{"formula": "the reaction TiCl4* → TiCl3* + Cl* on Si-terminated C54-TiSi2(111) precovered with 8.8 CH3 per nm²", "case": "1.36 nm² cell", "xc": "harmonic transition-state theory on optB88-vdW//rev-vdW-DF2", "remark": "the same calculation in rev-vdW-DF2 missed its lab check on clean surfaces' barriers; the surface itself rearranges; an adsorbed state may be short-lived; may include a further rebuilding of the surface; may be too fast, as any rise to the separated fragments isn't counted", "log10(kf/s⁻¹) at 200 °C": -5.2, "log10(kf/s⁻¹) at 300 °C": -2.1, "log10(kf/s⁻¹) at 400 °C": 0.0}
{"formula": "alpha-Al2O3", "sg": "R-3c", "case": "interstitial Ag, net spin 1 μB at charge +2 and 0 μB at charge +1", "xc": "DD-r2SCAN", "remark": "the same atoms are lower as another defect", "mass-weighted structural difference ΔQ = (Σ mi ΔR_i²)^½ between charge states +2 and +1 [amu^½ Å]": 1.40, "maximum ionic displacement between the +2 and +1 charge states [Å]": 0.11}
{"formula": "interstitial Cl inside the layer in free-standing monolayer ZrNCl (β)", "xc": "dielectric-dependent range-separated hybrid r2SCAN", "remark": "a further charge may be stable; its charges may be different centres", "charge state with the lowest formation energy at midgap EF [e]": 1, "most positive stable charge state [e]": 2, "q_min (stable charge states) [e]": -1}
{"formula": "step HCOOH* → CHOH* + O* on p-cymene-precovered Ru(0001) (0.6 p-cymene/nm²)", "case": "1.59 nm² cell, cymene: p-cymene", "xc": "harmonic transition-state theory on r2SCAN+rVV10//rev-vdW-DF2", "remark": "the same calculation in rev-vdW-DF2 missed its lab check on clean surfaces' barriers; an adsorbed state may be short-lived", "common logarithm of the rate constant of the back reaction in s⁻¹ per site, at 300 °C and unit coverages": 2.6}
{"formula": "vanadium aluminium carbide", "sg": "P63/mmc, #194", "case": "Mo interstitial", "xc": "optB86b-vdW on r2SCAN geometries", "remark": "not checked against measurements; it pushes an atom of Al off its site", "heat of solution of Mo from bulk molybdenum [eV]": 4.30}
{"formula": "interstitial H in amorphous In-Mg-O with an In/Mg atomic ratio of 5/1", "case": "Fermi level at the conduction band minimum, against ½H2", "xc": "DD-PBE0", "remark": "a learned potential made the glass; the activation energy is too high, to judge by measurements on In-Ga-Zn oxides", "standard deviation across samples of the minimum formation energy plus long-range diffusion barrier, charge +1 [eV]": 0.16}
{"formula": "amorphous multicomponent oxide with In, Ga and Zn cations in a mole ratio of 3:1:1", "case": "In atom (neighbours O at 2.11, 2.12, 2.15 and 2.16 Å; nearest metal Zn at 3.27 Å; 2.12 Å from the defect) with the most spin in its sphere at an O vacancy holding one H (charge 0; as H on metal; the missing O was bonded to 3 In; nearest metals In at 2.0 Å, In at 2.1 Å, In at 2.1 Å, Ga at 3.5 Å and In at 3.8 Å)", "xc": "LAK on r2SCAN geometries", "remark": "a learned potential made the glass; it may ionize in a larger cell; this form is never the stable one in HSE06", "local s spin magnetization inside the PAW sphere [electrons]": 0.158, "α minus β p-electron population in the atom's PAW sphere [electrons]": 0.078, "l = 2 spin population in the atom's PAW augmentation sphere [electrons]": 0.004}
{"formula": "transition state in the aqueous oxidation of the Si-Si bond of SiH2-Si on an edge of a ten-atom cage cut from silicon and capped with H, as on a (100) face (a cluster model of silicon) by H2O2 with HCl", "case": "3 further explicit waters, etchant at 1 mol/L, its parts already together, one-step oxidation; at this point: 2 Si-O bonds form, Si-Si breaks, O-O breaks and 2 H transfers", "xc": "ωB97M-V/SMD//B3LYP-D4", "Wiberg bond order (WBO) of the silicon–silicon bond to the leaving group": 0.80, "IAO partial charge of the central Si [e]": 0.45, "IAO charge q(Si) of the leaving atom [e]": 0.02, "Wiberg bond order of the Si–O bond being formed": 0.35}
{"formula": "amorphous In2O3", "case": "In atom (bonded to 6 O at 2.05 to 2.43 Å), defect-free, quenched sample 7", "xc": "DFT-r2SCAN", "remark": "such values missed their lab check, which had only other elements; a learned potential made the glass", "¹¹⁵In C_Q [MHz]": -315, "EFG tensor asymmetry": 0.57}
{"formula": "CH3C(O)CC(CH3)O* → CH3CCC(CH3)O* + O* on Al/Rh-terminated RhAl(110) with 5.9 O per nm² already adsorbed", "case": "1.01 nm² cell", "xc": "harmonic transition-state theory on RPBE//rev-vdW-DF2", "remark": "the surface itself rearranges", "log10(kf/s⁻¹) at 200 °C": 2.1, "log10(kf/s⁻¹) at 300 °C": 3.9, "log10(kf/s⁻¹) at 400 °C": 5.2, "common logarithm of the rate constant of the back reaction in s⁻¹ per site, at 300 °C and unit coverages": 2.9}
{"formula": "4H-carborundum", "case": "Mg incorporated on the Si sublattice next to an O interstitial, 4H polytype, charge +1, spin 1/2, on the quasi-cubic site of Si, about C1 symmetry, nucleus: C with 4 Si at 1.87 to 1.90 Å, 2.85 Å from the atom with the most spin", "xc": "r2SCAN on HSE06 geometries", "remark": "in a test radical the isotropic part was over 25% off the all-electron value", "A_iso(¹³C) [MHz]": 16.1, "axial component b of the carbon-13 hyperfine tensor (A∥ = a + 2b) [MHz]": 7.21}
{"formula": "ZrO2 with the monoclinic P21/c structure, Zn acceptors on 3.12% of the cation sublattice, O-site vacancies (1.56%) providing charge compensation", "case": "clamped to the polar phase's (111) plane at +2% biaxial strain, in its own lowest orientation, one quasi-random Zr31ZnO63 cell", "xc": "DFT (LDA)", "remark": "not checked against measurements", "ΔE relative to the polar Pca2_1 film [meV per formula unit]": -14.2}
{"formula": "amorphous Ga-Zn oxide (Ga:Zn = 5:1)", "case": "Ga atom (neighbours O at 1.78, 1.86, 1.89 and 1.95 Å; nearest metal Zn at 3.11 Å; 4.55 Å from the defect) at an O vacancy (charge +1; the missing O was bonded to 3 Ga; nearest metals Ga at 1.5 Å, Ga at 1.7 Å, Ga at 3.0 Å, Ga at 3.2 Å and Ga at 3.6 Å)", "xc": "HSE06 on r2SCAN geometries", "remark": "a learned potential made the glass; this form is never the stable one in HSE06", "local s spin magnetization inside the PAW sphere [electrons]": 0.001, "α minus β p-electron population in the atom's PAW sphere [electrons]": 0.002, "l = 2 spin population in the atom's PAW augmentation sphere [electrons]": 0.001}
{"formula": "amorphous In-Ga-Zn oxide (In:Ga:Zn = 5:1:6)", "case": "Ga atom (bonded to 4 O; 3.61 Å from the defect) at an O vacancy (charge 0; the missing O was bonded to 3 In; nearest metals In at 1.5 Å, In at 2.2 Å, In at 2.6 Å, In at 3.5 Å and Zn at 3.5 Å)", "xc": "DFT-r2SCAN", "remark": "such values missed their lab check; a learned potential made the glass; includes a lasting rearrangement of the glass", "quadrupole interaction constant C_Q of the ⁷¹Ga nucleus [MHz]": 26.1, "EFG tensor asymmetry": 0.50}
{"formula": "amorphous multicomponent oxide with In, Ga and Zn cations in a mole ratio of 4:1:1", "case": "O atom (bonded to 1 In, 1 Ga and 1 Zn; 3.85 Å from the defect) at an O vacancy (charge 0; the missing O was bonded to 2 In, 1 Ga and 1 Zn; nearest metals Zn at 1.7 Å, Ga at 2.0 Å, In at 2.4 Å, In at 2.6 Å and Ga at 3.2 Å)", "xc": "LAK on r2SCAN geometries", "remark": "such values missed their lab check; a learned potential made the glass", "¹⁷O quadrupolar coupling constant C_Q [MHz]": 4.71}
{"formula": "Si vacancy near the interface of nitrided SiO2 on Si(110)", "case": "2.7 Å into the Si from interface 1, at a site bonded to 4 Si", "xc": "DFT-HSE06", "remark": "one site in one model; one charge is only metastable; a nearby site is lower; a lower state of another sort isn't counted; includes a wider rearrangement of the stack; its rebonding leaves an atom further out short of a bond; not converged with the cell's size; this method missed its lab check", "energy level above the valence band of silicon for a vertical change of charge state from +2 to +1 [eV]": 0.26, "E(q = +1, geometry of q = +2) − E(q = +1, relaxed geometry) [eV]": 0.36, "mass-weighted atomic displacement on charge capture or emission, ΔQ (+2/+1) [amu^½ Å]": 3.1}
{"formula": "adsorbate-free Al(111)", "case": "Cl atom (bonded to Al of the surface; one of 2 alike) of intact adsorbed Si2Cl6, coverage 0.91 per nm²", "xc": "r2SCAN ΔSCF on r2SCAN+rVV10 geometries", "remark": "its lab check passed, but had no case like this; partly dissociated, with a bond stretched by over 18%; at best metastable, as a reacted form is lower", "Cl 2p3/2 binding energy (referenced to the Fermi level, calibrated to one measured line) [eV]": 198.73}
{"formula": "clean (110) surface of GaAs", "case": "reaction Ga(CH3)3(g) → Ga(CH3)2* + CH3* (dissociative adsorption; Ga(CH3)2 goes to the N atom and CH3 to the Ga atom) at two bonded surface atoms (bare Ga and bare N), 1.35 nm² cell", "xc": "r2SCAN+rVV10", "remark": "this method missed its lab check on barriers; no saddle was found; the barrier from the intact adsorbed state is unknown", "E_act, measured from the start of the reaction coordinate [eV]": 0.00}
{"formula": "vapor-phase conversion of ZrCl4 to Zr((CH3)3CNH)Cl3 by protonolysis with (CH3)3CNH2 (byproduct HCl)", "xc": "PW6B95-D3(BJ)//ωB97X-D3(BJ)", "remark": "the same calculation in ωB97M-V missed its lab check on activation energies; the saddle lies below the separated products", "activation enthalpy at 298 K relative to the separated reactants on the singlet surface [kJ/mol]": 52.1}
{"formula": "Si(100)-(2×1), with one H on each dimer atom", "case": "reaction Si-H* + Ta(OEt)5 → Si-Ta(OEt)4* + EtOH (ligand exchange on a hydrogen-ended surface), 1.18 nm² cell", "xc": "RPBE//r2SCAN+rVV10", "remark": "not checked against measurements; crowded by its periodic images", "E_act (adsorbed reactants → TS) [eV]": 1.46, "barrier height measured from the separated reactants [eV]": 2.22, "ΔE‡_rev (adsorbed products → TS) [eV]": 0.37}
{"formula": "heavily doped GaP (F-43m) with 3.12% substitution of P by Se ([Se] = 7.7×10²⁰ cm⁻³)", "case": "periodic array of neutral dopants, at the undoped r2SCAN lattice, no spin-orbit coupling", "xc": "DFT-r2SCAN", "remark": "not checked against measurements", "ΔE_VBM (doped minus undoped, host cores aligned) [eV]": -0.059, "VBM spectral weight [%]": 99, "Se character at the top of the valence band [%]": 1.8, "conduction-band shift ΔEc relative to the undoped crystal, aligned at the host cores [eV]": -0.067, "conduction-band-edge spectral weight after doping [%]": 88, "projection of the CBM state onto Se [%]": 3.5}
{"formula": "single Br atom on free-standing 1H-MoS2 (monolayer), two S vacancies, one per face, at the shortest possible distance", "xc": "transition-state theory on HSE06-D3(BJ) on r2SCAN+rVV10 geometries", "remark": "not checked against measurements; bonds of the sheet break open; new bonds form within the sheet; the atom probably desorbs more easily than it passes; rough, by a factor of ten or more; no tunnelling", "log₁₀(k/s⁻¹) for through-sheet barrier crossing from the landing site at 25 °C": -46.6, "log₁₀(k/s⁻¹) for through-sheet barrier crossing from the landing site at 400 °C": -13.7}
{"formula": "hydrogen-terminated GaN(0001) surface", "case": "neutral P atom on N's site, H on three top atoms in four, 1.05 nm² cell", "xc": "rev-vdW-DF2//r2SCAN+rVV10", "remark": "r2SCAN+rVV10 missed its lab check; includes a rearrangement of the surface", "ΔE(6→4), negative when favorable [eV]": -0.26}
{"formula": "SiMe3Cl adsorbed on Ge(111), with one H on each top Ge atom", "case": "coverage 0.80 per nm², intact", "xc": "r2SCAN+rVV10", "remark": "not checked against measurements", "ΔE_ads (negative means binding) [eV]": -0.28}
{"formula": "In-Ga-O in the amorphous phase (In:Ga at. ratio 1:2)", "case": "Ga atom (bonded to 5 O; 3.31 Å from the defect) at an O vacancy (charge +2; the missing O was bonded to 3 Ga; nearest metals Ga at 2.2 Å, Ga at 2.6 Å, Ga at 2.6 Å, Ga at 3.1 Å and Ga at 3.2 Å)", "xc": "DFT-r2SCAN", "remark": "such values missed their lab check; a learned potential made the glass; includes a lasting rearrangement of the glass", "quadrupole interaction constant C_Q of the ⁷¹Ga nucleus [MHz]": 13.6, "EFG tensor asymmetry": 0.53}
{"formula": "aqueous oxidation of the Si-Si bond of SiF3-SiH2PH2 (a cluster model of phosphorus-doped silicon) by HO2⁻", "case": "3 further explicit waters, etchant at 1 mol/L, multistep oxidation", "xc": "LC-ωPBE-D3(BJ)/SMD//B3LYP-D4", "remark": "this method missed its lab check; the change with temperature is unreliable", "log10(k_Eyring/s⁻¹) per bond at 80 °C with 1 mol/L etchant": 5.3}
{"formula": "gaseous SiH3(iPr-amd)", "case": "name: (N,N'-diisopropylacetamidinato)silane", "xc": "binary-encounter-Bethe (BEB) theory on G0W0 levels//ωB97X-D3(BJ)", "remark": "not checked against measurements", "electron kinetic energy at the ionisation cross-section peak (E_peak) [eV]": 72}
{"formula": "amorphous multicomponent oxide with In, Ga and Zn cations in a mole ratio of 1:2:1", "case": "O atom (neighbours Ga at 1.83 Å (which has 5 O), Ga at 1.92 Å (5 O), In at 2.27 Å (6 O), In at 2.50 Å (6 O)), defect-free, quenched sample 7, 1 eV broadening, energy scale calibrated to ZnO's measured peak", "xc": "LAK with a full core hole on r2SCAN geometries", "remark": "not checked against measurements; a learned potential made the glass", "O K-edge XAS peak cross-section (1st of 4 peaks) [Mb]": 1.17, "maximum cross-section σ_max of O K-edge absorption peak 2 of 4 [Mb]": 0.67, "O K-edge absorption cross section at the 3rd of 4 peaks [Mb]": 0.77, "absolute height of the 4th of 4 oxygen K-edge XAS peaks [Mb]": 0.66}
{"formula": "OH-covered amorphous SiO2 (4.1 nm⁻²)", "case": "etch step (*O)3Si(OH) + HF(g) + NH3(g) → (*O)2SiF(OH) + *OH + NH3(g) (HF breaking the Si-O back bond, with NH3 as the proton's relay), at a site where one Si atom starts bonded to O at 1.59, O at 1.61, O at 1.64, O at 1.65 Å, 1.45 nm² cell", "xc": "ωB97M-V//r2SCAN+rVV10 with a CCSD(T) cluster correction", "remark": "not checked against measurements; one patch of a glass that a learned potential made; one site of one small amorphous model; the surface is metastable, as it has a lower form", "E_rxn, isolated reactants to isolated products [eV]": -1.28, "ΔE from separated reactants to adsorbed products, prior to desorption [eV]": -2.08, "ΔE_des of the gaseous product [eV]": 0.80}
{"formula": "a free-standing (210) film of 8 cation layers cut from antipolar orthorhombic (Pbca) HfO2", "case": "indexed on a 10.0 × 5.2 × 5.0 Å cell, with 6 H2O taken up on each face per 73 Å² cell", "xc": "r2SCAN+rVV10", "remark": "not checked against measurements", "interlayer relaxation between cation layers 1 and 2 relative to the bulk (numbered from the surface, averaged over both faces) [%]": 2.5, "interlayer relaxation between cation layers 2 and 3 relative to the bulk (numbered from the surface, averaged over both faces) [%]": -1.4, "interlayer relaxation between cation layers 3 and 4 relative to the bulk (numbered from the surface, averaged over both faces) [%]": 1.4, "interlayer relaxation between cation layers 4 and 5 relative to the bulk (numbered from the surface, averaged over both faces) [%]": -0.6}
{"formula": "amorphous multicomponent oxide with In, Ga and Zn cations in a mole ratio of 2:3:1", "case": "Zn atom (bonded to 5 O; 2.84 Å from the defect) at interstitial H (charge +1; as a hydroxyl; nearest metals Ga at 2.5 Å, Zn at 2.6 Å, Zn at 2.8 Å, In at 2.9 Å and In at 2.9 Å)", "xc": "HSE06 on r2SCAN geometries", "remark": "such values missed their lab check; a learned potential made the glass", "QCC C_Q for Zn-67 [MHz]": -13.5}
{"formula": "Ta2AlC", "sg": "P63/mmc, #194", "case": "Ge incorporated on the Al sublattice", "xc": "DFT-r2SCAN", "remark": "not checked against measurements", "defect formation energy of dissolved Ge, chemical potentials fixed by bulk Ge and bulk Al [eV]": 0.47}